Calculated properties

With rev-vdW-DF2, we obtain for hexagonal GeSb4Te7 (space group P-3m1) (-2.4% biaxial strain in the (0001) plane) a strain energy per atom of 8.604 meV per atom and a direction-averaged in-plane stress σ$_{ip}$ (positive for tension) of -1.844 GPa.
With vdW-DF2, we obtain for a two-dimensional (2D) nanosheet of gallium selenide (in-plane strain: +2.25%, biaxial) a strain energy per atom of 7.433 meV per atom and a mean in-plane 2D stress (positive = tensile) of 1.441 N/m.